Simulation summary

gas-phase dissociative ionization e⁻ + Pd(OH)(dmap) → Pd(dmap) + OH⁺ + 2 e⁻, dmap: 1-dimethylamino-2-propoxo; PBE0-D3(BJ)//ωB97X-D3(BJ) (remark: not checked against measurements); thermochemical reaction threshold ΔE(0 K) 15.81 eV
the gas-phase dissociative ionization e⁻ + NbCl5(C2H4) → NbCl5⁺ + C2H4 + 2 e⁻; r2SCAN-D4//ωB97X-D3(BJ) (remark: not checked against measurements); thermochemical reaction threshold ΔE(0 K) 10.23 eV
gas-phase e⁻ + Ge(allyl)Cl3 → [GeCl3]⁻ + [C3H5]⁺ + e⁻; CCSD(T)//ωB97X-D3(BJ) (remark: not checked against measurements); thermochemical reaction threshold ΔE(0 K) 7.05 eV
gas-phase ion-pair formation e⁻ + Se(NMe2)(OH) → Se(OH)⁻ + NMe2⁺ (rearranged) + e⁻; CCSD(T)//ωB97X-D3(BJ) (remark: not checked against measurements); thermochemical reaction threshold ΔE(0 K) 6.28 eV
gas-phase DEA pathway from HfCl3(NH3) to Cl plus a HfCl2(NH3)⁻ ion consisting of weakly bound subunits; ωB97M-V//ωB97X-D3(BJ) (remark: not checked against measurements); thermochemical reaction threshold ΔE(0 K) 4.63 eV
the gas-phase dissociative ionization e⁻ + SbMe2(NHtBu) → SbMe2⁺ + NHtBu + 2 e⁻; ωB97M-V//ωB97X-D3(BJ) (remark: not checked against measurements); thermochemical reaction threshold ΔE(0 K) 10.02 eV
gas-phase dissociative ionization e⁻ + BMe2(dmp) → BMe(dmp)⁺ + CH3 + 2 e⁻, dmp: 3-dimethylaminopropyl; ωB97M-V//ωB97X-D3(BJ) (remark: not checked against measurements); thermochemical reaction threshold ΔE(0 K) 8.13 eV
gas-phase dissociative ionization e⁻ + CoCp(CO)(SMe2) → CoCp(CO) + Me2S⁺ + 2 e⁻; PBE0-D3(BJ)//ωB97X-D3(BJ) (remark: not checked against measurements; the double hybrid and the other functionals disagree; a ground state's spin is unsure); thermochemical reaction threshold ΔE(0 K) 9.09 eV
the gas-phase dissociative ionization e⁻ + TiF4(C2H4) → TiF3(C2H4)⁺ + F + 2 e⁻; CCSD(T)//ωB97X-D3(BJ) (remark: not checked against measurements; some of this molecule's thresholds have a large triples correction); thermochemical reaction threshold ΔE(0 K) 13.15 eV
gas-phase electron-impact dissociative ionization e + TeH(NiPr2) → Te(NiPr2)⁺ + H + 2e; r2SCAN-D4//ωB97X-D3(BJ) (remark: not checked against measurements; a ground state's spin is unsure); thermochemical reaction threshold ΔE(0 K) 9.36 eV
gas-phase ion-pair formation e⁻ + Mo(CO)5(NMe3) → Mo(CO)4(NMe3)⁻ + CO⁺ + e⁻; ωB97M-V//ωB97X-D3(BJ) (remark: not checked against measurements); thermochemical reaction threshold ΔE(0 K) 14.66 eV
gas-phase ion-pair formation e⁻ + As(NMe2) → As⁻ + NMe2⁺ (rearranged) + e⁻; B2GP-PLYP-D3(BJ)//ωB97X-D3(BJ) (remark: not checked against measurements; a ground state's spin is unsure); thermochemical reaction threshold ΔE(0 K) 7.24 eV
the gas-phase dissociative electron attachment e⁻ + VH(NHMe)3 → V(NHMe)3 + H⁻; CCSD(T)//ωB97X-D3(BJ) (remark: not checked against measurements; some of this molecule's thresholds have a large triples correction); thermochemical reaction threshold ΔE(0 K) 1.86 eV
gas-phase ion-pair formation e⁻ + SiEt(NMe2)2 → SiEt(NMe2)⁻ + NMe2⁺ (rearranged) + e⁻; r2SCAN-D4//ωB97X-D3(BJ) (remark: not checked against measurements); thermochemical reaction threshold ΔE(0 K) 8.17 eV
the gas-phase dissociative ionization e⁻ + Si(NMe2)2(NEtMe) → Si(NMe2)(NEtMe) + NMe2⁺ (rearranged) + 2 e⁻; PBE0-D3(BJ)//ωB97X-D3(BJ) (remark: not checked against measurements); thermochemical reaction threshold ΔE(0 K) 7.91 eV
gas-phase ion-pair formation e⁻ + VCp(OH) → VCp⁺ + OH⁻ + e⁻; B2GP-PLYP-D3(BJ)//ωB97X-D3(BJ) (remark: not checked against measurements); thermochemical reaction threshold ΔE(0 K) 9.33 eV
gas-phase ion-pair formation e⁻ + CuF(hfac) → CuF⁺ + hfac⁻ + e⁻, hfac: hexafluoroacetylacetonato; PBE0-D3(BJ)//ωB97X-D3(BJ) (remark: not checked against measurements); thermochemical reaction threshold ΔE(0 K) 9.68 eV
the gas-phase ion-pair formation e⁻ + WO(NMe2)2 → WO(NMe2)⁻ + NMe2⁺ (rearranged) + e⁻; r2SCAN-D4//ωB97X-D3(BJ) (remark: not checked against measurements; a ground state's spin is unsure); thermochemical reaction threshold ΔE(0 K) 9.11 eV
gas-phase dissociative electron attachment e⁻ + SnMe3Et → SnMe3⁻ + C2H5; CCSD(T)//ωB97X-D3(BJ) (remark: not checked against measurements); thermochemical reaction threshold ΔE(0 K) 1.22 eV
gas-phase dissociative electron attachment e⁻ + RuH(hfac)(CO)2 → Ru(hfac)(CO)2⁻ + H, hfac: hexafluoroacetylacetonato; PBE0-D3(BJ)//ωB97X-D3(BJ) (remark: not checked against measurements); thermochemical reaction threshold ΔE(0 K) 0.18 eV
gas-phase dissociative electron attachment e⁻ + SbCl2(OtBu) → SbCl(OtBu) + Cl⁻; r2SCAN-D4//ωB97X-D3(BJ) (remark: not checked against measurements); thermochemical reaction threshold ΔE(0 K) -0.05 eV
gas-phase dissociative ionization e⁻ + Nb(OMe)3 → Nb(OMe)2⁺ + OCH3 + 2 e⁻; CCSD(T)//ωB97X-D3(BJ) (remark: not checked against measurements); thermochemical reaction threshold ΔE(0 K) 11.08 eV
gas-phase ion-pair formation e⁻ + PdF(hfac) → Pd(hfac)⁺ + F⁻ + e⁻, hfac: hexafluoroacetylacetonato; PBE0-D3(BJ)//ωB97X-D3(BJ) (remark: not checked against measurements); thermochemical reaction threshold ΔE(0 K) 8.60 eV
the gas-phase ion-pair formation e⁻ + Zr(NMe2)(OH)3 → Zr(NMe2)(OH)2⁺ + OH⁻ + e⁻; CCSD(T)//ωB97X-D3(BJ) (remark: not checked against measurements); thermochemical reaction threshold ΔE(0 K) 9.48 eV
gas-phase dissociative electron attachment e⁻ + GaMe2(hmds) → GaMe(hmds)⁻ + CH3, hmds: bis(trimethylsilyl)amido; r2SCAN-D4//ωB97X-D3(BJ) (remark: not checked against measurements); thermochemical reaction threshold ΔE(0 K) 1.49 eV
gas-phase dissociative electron attachment e⁻ + Sc(SMe)3 → Sc(SMe)2⁻ (rearranged) + SMe; B2GP-PLYP-D3(BJ)//ωB97X-D3(BJ) (remark: not checked against measurements); thermochemical reaction threshold ΔE(0 K) 3.05 eV
the gas-phase dissociative electron attachment e⁻ + LaH(NMe2)2 → La(NMe2)2 + H⁻; PBE0-D3(BJ)//ωB97X-D3(BJ) (remark: not checked against measurements); thermochemical reaction threshold ΔE(0 K) 2.19 eV
gas-phase dissociative ionization e⁻ + W(CO)5(thf) → W(CO)4(thf)⁺ + CO + 2 e⁻, thf: tetrahydrofuran; ωB97M-V//ωB97X-D3(BJ) (remark: not checked against measurements; far from the other functionals); thermochemical reaction threshold ΔE(0 K) 8.33 eV
the gas-phase dissociative electron attachment e⁻ + AsH2(NiPr2) → AsH(NiPr2)⁻ + H; CCSD(T)//ωB97X-D3(BJ) (remark: not checked against measurements); thermochemical reaction threshold ΔE(0 K) 1.85 eV
gas-phase dissociative electron attachment e⁻ + Co(CO)(NO)(NMe3) → Co(NO)(NMe3)⁻ (as loosely held pieces) + CO; ωB97M-V//ωB97X-D3(BJ) (remark: not checked against measurements; spin-contaminated); thermochemical reaction threshold ΔE(0 K) 1.37 eV
the gas-phase dissociative ionization e⁻ + Ru(acac)2(cod) → Ru(acac)2 + cod⁺ + 2 e⁻, acac: acetylacetonato, cod: 1,5-cyclooctadiene; PBE0-D3(BJ)//ωB97X-D3(BJ) (remark: not checked against measurements); thermochemical reaction threshold ΔE(0 K) 10.51 eV
gas-phase dissociative ionization e⁻ + CoCl2(NHMe2) → CoCl(NHMe2)⁺ + Cl + 2 e⁻; CCSD(T)//ωB97X-D3(BJ) (remark: not checked against measurements); thermochemical reaction threshold ΔE(0 K) 10.86 eV